DFT results

[r²SCAN+rVV10//rev-vdW-DF2] reaction Ir(EtCp)(cod)* + O* → Ir(cyclo[CCH2CH2CHCHCH2CH2CH])(EtCp)* + OH* on Ir(111) precovered with 5.0 O per nm², 1.61 nm² cell, cod: 1,5-cyclooctadiene (remark: the same calculation in rev-vdW-DF2 missed its lab check on clean surfaces' barriers; a lower path, on which other bonds change too, may exist; only an estimate, as no saddle converged): reaction barrier referenced to the separately adsorbed reactants = 0.90 eV
[r²SCAN+rVV10//rev-vdW-DF2] reaction Al(CH3)2* + RuF5* → Al(CH3)2F* + RuF4* on the Al/Ru-terminated RuAl(110) surface (remark: the same calculation in rev-vdW-DF2 missed its lab check; the slab's lower magnetic state isn't used): reaction barrier referenced to the separately adsorbed reactants = 0.11 eV